{"compound": "LiF(100) (Fm-3m) on top of Ge2As2Te5(0001) (P-3m1)", "method": "r²SCAN+rVV10", "separation work [J/m^2]": 0.218, "d_min (film–substrate) [angstrom]": 3.29, "interface dipole potential [eV]": 0.0292}
{"compound": "Pm-3m NbIr3(111) on R-3 MgPSe3(0001)", "method": "r²SCAN+rVV10", "d_min (film–substrate) [angstrom]": 2.21, "interface dipole potential [eV]": 0.202}
{"compound": "HfSe2(0001) (P-3m1) on top of GaSe(0001) (P-6m2)", "method": "r²SCAN+rVV10", "separation work [J/m^2]": 0.288, "d_min (film–substrate) [angstrom]": 3.84, "interface dipole potential [eV]": 0.0401}
{"compound": "SrSe(100) (Fm-3m) on top of SrS2(001) (I4/mcm)", "method": "r²SCAN+rVV10", "separation work [J/m^2]": 0.446, "d_min (film–substrate) [angstrom]": 3.14, "interface dipole potential [eV]": -0.242}